First-principles data

Ga₄ZnMn₅ (No. 123) by r2SCAN (remark: the magnetic order is undecided) => largest atomic moment 3.50 μB, magnetisation 0.28 T, size of the spin polarisation at Fermi level 16 %, lead of parallel spins over the best other order -53 meV per magnetic atom
KNiH3 (P63/mmc) by r2SCAN => volume 12.5 Å³ per atom
SnNaS₂ (No. 166) by r²SCAN+rVV10 => bulk modulus 49 GPa
Bi₄Au₃Sm₃(310) surface (No. 220) by r2SCAN => surface energy 0.82 J/m²
InYSr (No. 62) by r2SCAN => computed least direct gap 0.08 eV
PbCo₆Gd₁₂ (No. 204) by PBEsol+DMFT at 600 K with a fixed double counting, paramagnetic => paramagnet's gap by DMFT 0.0 eV, mass enhancement by DMFT 1.17, electronic heat capacity coefficient γ by DMFT, per formula unit 20.0 mJ/(mol K²), largest instantaneous local moment along one axis by DMFT 1.43 μB, paramagnet's largest lasting local moment along one axis by DMFT 0.14 μB
YLiCs₂Br₆ (No. 225) by r²SCAN+rVV10 => shear modulus 13 GPa, Young's modulus 32 GPa
In₂ZnY₃(103) surface (No. 123) by r2SCAN => work function 3.67 eV
Ba2CdAs2 (Cmc21) by G0W0 with spin-orbit coupling => computed band gap 1.13 eV
Al₂SrS₄ (No. 66) by diffusion Monte Carlo on cohesion (with LDA's fixed nodes, against r²SCAN) => correction by diffusion Monte Carlo to the cohesive energy -0.03 eV per atom
2H-SnS₂ (No. 164) by r²SCAN+rVV10 => bulk modulus 36 GPa; vs experiment: bulk modulus = 29 GPa (berndtite, single crystal, isothermal, linear P-V fit to 5 GPa, static compression)
MgK₂SiSe₄ (No. 5) by HSEsol => computed band gap 3.42 eV
Th2OsSn (P4/mmm) by r²SCAN+rVV10 => density 12.85 g/cm³, cohesive energy 6.61 eV/atom, states at Fermi level 0.596 per eV per atom
PbTe₂(112) surface (No. 140) by r²SCAN+rVV10 => work function 4.33 eV
PtNiGe₂ (No. 11) by r2SCAN => density 11.11 g/cm³, energy above competing phases -11 meV/atom, cohesive energy 4.90 eV/atom, states at Fermi level 0.38 per eV per atom
Al₂MnSi(101̄1) surface (No. 194) by r2SCAN => surface energy 1.54 J/m²